Simulation summary

Formula	Method	Remark	log10 of the upper-bound bimolecular rate constant in cm³/(molecule·s) at 100 °C (high-pressure limit)	log10 of the upper-bound bimolecular rate constant in cm³/(molecule·s) at 200 °C (high-pressure limit)	log10 of the upper-bound bimolecular rate constant in cm³/(molecule·s) at 300 °C (high-pressure limit)	log10 of the upper-bound bimolecular rate constant in cm³/(molecule·s) at 400 °C (high-pressure limit)
gas-phase ligand-exchange reaction NbH3F2 + AlH3 → NbH4F + AlH2F	collision-limit rate theory on PBE0-D3(BJ)//ωB97X-D3(BJ)	not checked against measurements; no saddle was found, and the real rate may be far lower; the pair may be trapped as a complex	-14.5	-13.1	-12.2	-11.6